Computed values

When a (0001) slab of hcp metallic silver (slab thickness = 14.4 Å) is calculated with r2SCAN, the density of states within about 0.2 eV of the Fermi level is 0.290 states/eV per atom. We ran PBE on N-site O (O(N)) in rocksalt scandium(III) nitride (6.25% O doping) and found that its lattice constant a is 4.505 Å, its mean distance from the doped site to its 6 nearest neighbours is 2.290 Å and its change in volume per atom is -0.338 %. When the neutral O vacancy (V(O)) (next to 3 Al and 1 Cd) in ordered Cd0.5Zn0.5Al2O4 (F-43m) (28-site supercell, all Δμ = 0 relative to the elemental phases) is calculated with SevenNet-0 (machine-learned potential), the formation energy is 5.26 eV. We ran HSE06 on a (11-20) slab of ordered Al0.5In0.5CuO2 (P-3m1) (slab thickness = 7.8 Å) and found that its electron affinity is 3.75 eV.